O vacancy with added Cl near the interface of amorphous HfO2 on monolayer WS2, a-HfO2 side of interface 1, d = 1.1 Å | HISS (remark: one site in one model; not checked against measurements) | Cl binding energy at fixed charge state q = +1 (free-atom reference, positive = bound): 4.70 eV
V_O with added Cl near the a-HfO2/a-SiO2 interface, a-HfO2 side of interface 1, d = 2.7 Å | HISS (remark: one site in one model; not checked against measurements) | Cl binding energy at fixed charge state q = +1 (free-atom reference, positive = bound): 3.30 eV | Cl binding energy at fixed charge state q = 0 (free-atom reference, positive = bound): 3.22 eV | detachment energy of chlorine as a free atom when the Fermi level lies at the conduction band edge of amorphous HfO2: 5.03 eV
vacant O site with Cl introduced at the defect near the boundary between Si4O5N2 and (001)-oriented Si, a-Si4O5N2 side of interface 1, d = 0.3 Å | DFT-HSE06 (remark: one site in one model; the passivant doesn't stay bonded at the defect; its depth differs with its charge; not checked against measurements) | Cl detachment energy to a free atom (electron chemical potential at the Si conduction band bottom, positive if bound): 2.10 eV
Ga dangling bond (backed by three N) after Cl addition, near the SiO2/GaN(1-100) interface, 0.6 Å from interface 1 on the GaN side | DFT-HSE06 (remark: one site in one model; the site was built around H, so may be tight; a lower structure may be missing; not checked against measurements) | Cl binding energy at fixed charge state q = +1 (free-atom reference, positive = bound): 0.27 eV | Cl binding energy at fixed charge state q = 0 (free-atom reference, positive = bound): 2.91 eV | energy gain on capture of a neutral Cl atom from vacuum (Fermi level at the centre of the GaN gap, positive if exothermic): 1.66 eV | Cl binding energy relative to the gas-phase atom (positive when bound, electron chemical potential at the GaN CBM): 2.91 eV